compound	space group	system	functional	remark	result
SrMo2Si2C	P4/mmm, no. 123	-	hybrid DFT (HSE06)	-	density of states within about 0.4 eV of the Fermi level 0.281 states/eV per atom
Mg2La8In	C2/m, no. 12	-	hybrid DFT (HSE06)	-	density of states within about 0.4 eV of the Fermi level 0.885 states/eV per atom
Hf5Ti2C3N4	R3m, no. 160	substitutional Ge impurity at the C site (next to 3 Hf and 3 Ti), 16.7% Ge doping	TM	doubtful: the average over energy may be far from the value at the Fermi level itself, and can even change the other way	density of states within about 0.4 eV of the Fermi level 0.314 states/eV per atom
Ge5As	C2/m	-	DFT (r2SCAN)	-	density of states within about 0.4 eV of the Fermi level 0.437 states/eV per atom
Ti3SnC	C2/m, no. 12	substitutional Ta impurity at the Ti site (site 2 of 2), 1 in every 18 substituted	hybrid DFT (HSE06)	-	density of states within about 0.4 eV of the Fermi level 0.539 states/eV per atom
Y3AlN	Pm-3m, no. 221	substitutional Si impurity at the Al site, 1 in every 8 substituted	DFT (r2SCAN)	-	density of states within about 0.4 eV of the Fermi level 0.407 states/eV per atom
Sc5Ge3	P63/mcm	Sn substituting for Ge, 1 in 12	BEEF-vdW	-	density of states within about 0.4 eV of the Fermi level 0.683 states/eV per atom
TiHf5NbC7	Cm	neutral Nb-on-Hf antisite (site 5 of 5), 42-atom cell	hybrid DFT (HSE06)	-	density of states within about 0.4 eV of the Fermi level 0.154 states/eV per atom
Sr5Tl3	Fmmm, no. 69	neutral Sr vacancy (site 1 of 3), periodic cell with 32 atoms	AM05	-	density of states within about 0.4 eV of the Fermi level 1.070 states/eV per atom
TiV2Ru	F-43m	neutral V-on-Ti antisite, 32-atom cell	HSEsol	-	density of states within about 0.4 eV of the Fermi level 0.907 states/eV per atom
Mg2YAu2	I4/mmm, no. 139	substitutional Ag impurity at the Au site, 1 in every 10 substituted	HISS	-	density of states within about 0.4 eV of the Fermi level 0.436 states/eV per atom
SrCo4Ge6	I-42m, no. 121	-	SG4	-	density of states within about 0.4 eV of the Fermi level 0.434 states/eV per atom
PrRu2P2	I4/mmm, no. 139	-	N12	-	density of states within about 0.4 eV of the Fermi level 0.950 states/eV per atom; spin polarisation near the Fermi level 53.52 %; largest spin moment on one atom 2.046 μB
B2 PdCu	Pm-3m	Ta substituting for Pd, 1 in 16	r2SCAN+D3(BJ)	doubtful: the average over energy may be far from the value at the Fermi level itself, and can even change the other way	density of states within about 0.4 eV of the Fermi level 0.405 states/eV per atom
W2Rh9Zn	P4/mmm, no. 123	substitutional Ga impurity at the Zn site, 1 in every 4 substituted	DFT-PBEsol	-	density of states within about 0.4 eV of the Fermi level 0.745 states/eV per atom
Si11C	P-4m2, no. 115	-	AM05	-	density of states within about 0.4 eV of the Fermi level 0.065 states/eV per atom
ordered Sc1.5In0.5N	P63/mmc, no. 194	-	r2SCAN+SOC	doubtful	density of states within about 0.4 eV of the Fermi level 0.332 states/eV per atom
ZrSe	Cmcm, no. 63	-	DFT-PBEsol	-	density of states within about 0.4 eV of the Fermi level 0.377 states/eV per atom; shear modulus (Hill average) 80.57 GPa; Young's modulus (Hill average) 200.5 GPa; Poisson's ratio (Hill average) 0.244; longitudinal speed of sound in a polycrystal 5.698 km/s; transverse speed of sound in a polycrystal 3.315 km/s
La2ZrRh4Sb3	P-4m2, no. 115	substitutional Pb impurity at the Sb site (5-fold site), 1 in every 9 substituted	DFT (r2SCAN)	-	density of states within about 0.4 eV of the Fermi level 0.686 states/eV per atom
TiCo4Cu	F-43m, no. 216	-	DFT (LDA)	-	density of states within about 0.4 eV of the Fermi level 1.340 states/eV per atom; spin polarisation near the Fermi level -48.78 %; largest spin moment on one atom 1.053 μB
Co2HfSi2	I4/mmm, no. 139	substitutional Mg impurity at the Co site, 1 in every 10 substituted	r2SCAN+rVV10	-	density of states within about 0.4 eV of the Fermi level 0.486 states/eV per atom
Cu3SbTe4	I-42m, no. 121	substitutional Zn impurity at the Cu site (site 2 of 2), 1 in every 12 substituted	hybrid DFT (HSE06)	-	density of states within about 0.4 eV of the Fermi level 0.230 states/eV per atom
TiSnPt2Se8	P-1, no. 2	substitutional Sb impurity at the Se site (site 4 of 4), 1 in every 16 substituted	DFT (LDA)	-	density of states within about 0.4 eV of the Fermi level 0.318 states/eV per atom
V2W3C2N3	P3m1	Mo substituting for W (site 3 of 3), 1 in 12	GAM	-	density of states within about 0.4 eV of the Fermi level 0.265 states/eV per atom